{"formula": "silicon", "sg": "Fd-3m, no. 227", "case": "interstitial chlorine atom at a pure-edge Lomer dislocation, Burgers vector 1/2⟨110⟩, line along ⟨110⟩, glide plane (001), core structure: 5/7 ring, one defect per 15.4 Å of line", "xc": "HSE06 on r2SCAN geometries", "remark": "the same calculation in r2SCAN missed its lab check; the crystal between the cell's cores is strongly sheared", "defect–dislocation interaction energy at defect charge q = +1, with attraction counted as positive [eV]": 2.59}